First-principles data

- 4H-SiC [P6_3mc], complex of a vanadium substitutional on silicon and an arsenic substitutional on silicon, 4H polytype, charge +1, spin 1/2, on the hexagonal site of Si and the quasi-cubic site of Si, about Cs symmetry, nucleus: C with 3 Si at 1.86 to 1.89 Å and 1 V at 1.94 Å, 1.94 Å from the atom with the most spin, mean of 2 alike: PBEsol on HSE06 geometries isotropic ¹³C hyperfine coupling a -13.2 MHz, axial ¹³C hyperfine coupling b (A∥ = a + 2b) 0.69 MHz, net spin on the atom (in its Voronoi cell) -0.010 electrons
- diamond (C), V_C-Si_C associate, charge -1, spin 1/2, about C2h symmetry, nucleus: C with 3 C at 1.52 to 1.56 Å and 1 Si at 1.95 Å, 2.68 Å from the atom with the most spin, mean of 2 alike: HSE06 isotropic ¹³C hyperfine coupling a -8.62 MHz, axial ¹³C hyperfine coupling b (A∥ = a + 2b) -0.43 MHz, net spin on the atom (in its Voronoi cell) -0.004 electrons, net s spin on the atom (in its PAW sphere) -0.001 electrons, net p spin on the atom (in its PAW sphere) -0.003 electrons